Task: estimate the r²SCAN result for rhombohedral Y6BiO12 (R-3, rhombohedral) (-1.6% strain applied along the [0001] axis).
Answer: mean ε_trans 0.426 %

Q: What does r²SCAN give for orthorhombic ordered Ba0.5Sr0.5O2 (Pmmn, orthorhombic) (2/2 SL)?
A: The enthalpy of formation is -2.02 eV/atom.

Q: What does LDA give for cubic IrSn2 (Fm-3m, cubic)?
A: The average DOS within approximately ±0.2 eV of the Fermi level is 0.436 states/eV per atom and the average vF is 7.638 10⁵ m/s.

Q: What does r²SCAN give for CdAl3N (Pm-3m)?
A: The enthalpy of formation is 0.13 eV/atom.

Q: What does GGA-PBEsol give for monoclinic Sr2N2H (C2/c, monoclinic) (remark: without LO-TO splitting)?
A: The highest Γ-point phonon frequency is 1284 cm⁻¹.

Q: What does SevenNet-l3i5 (machine-learned potential) give for tetragonal Zr3Sc3Ru2Pd4 (I4/mmm, tetragonal) (+1.6% biaxial strain parallel to (110), zero out-of-plane strain)?
A: The strain energy per atom is 7.998 meV atom⁻¹ and the average in-plane stress (tensile positive) is 4.192 GPa.

Task: estimate the GGA-PBEsol result for rhombohedral Ba4MgSe5 (R-3m, rhombohedral).
Answer: Debye temperature from elastic constants 209.3 K

Task: estimate the PET-OMat-S+D3(BJ) (machine-learned potential) result for cubic Zr3PbO8 (P-43m, cubic).
Answer: lowest zone-center optical phonon frequency (negative if imaginary) -50.82 cm⁻¹

Q: What does HSE give for AlLa (Pm-3m) (on the lattice of MgLa)?
A: The average DOS within approximately ±0.2 eV of the Fermi level is 0.325 states/eV per atom and the average vF is 5.727 10⁵ m/s.

Q: What does GLLB-SC give for Zr3Si3N8 (R-3m)?
A: The reciprocal of the direction-averaged inverse hole effective mass is 0.673 m_e.

Task: estimate the r²SCAN result for Sc3AlN4 (Pm-3m) (remark: without LO-TO splitting).
Answer: highest Γ-point phonon frequency 579 cm⁻¹

Task: estimate the GGA-PBEsol result for monoclinic ScBiO3 (Cc, monoclinic) ((001) plane strained biaxially by -1.5%).
Answer: maximum distance from Bi to its first-shell neighbors 2.447 Å and strain along the (001) plane normal 0.964 %

Task: estimate the HSE result for orthorhombic CsRbCaBrI3 (Imm2, orthorhombic).
Answer: calculated lowest direct bandgap 4.938 eV

Q: What does r²SCAN give for MoNiAl (Imma)?
A: The density is 7.756 g/cm^3, the mean distance to the closest neighbouring atom is 2.511 Å, the unit cell dimension a is 4.752 Å, the b is 4.914 Å, the c is 6.662 Å and the average distance from the Al site to its 6 nearest neighbors is 2.410 Å.

Task: estimate the MACE-MPA-0 (machine-learned potential) result for tetragonal Ti8Ni2AgPd (I4/mmm, tetragonal).
Answer: enthalpy of formation -0.27 eV/atom

Task: estimate the GGA-PBEsol result for tetragonal Hf2RhAu (P4/mmm, tetragonal) (lattice fixed to that of Hf2RhZn).
Answer: average DOS within approximately ±0.2 eV of the Fermi level 0.895 states/eV per atom and average vF 4.787 10⁵ m/s